DFT results

[r2SCAN] HfMnAu₄(101) surface in P4/mmm, 9.6 Å thick film: magnetic moment = 0.72 μB/atom
[HSEsol] LiGdO2 in Pnma: magnetic moment = 1.75 μB/atom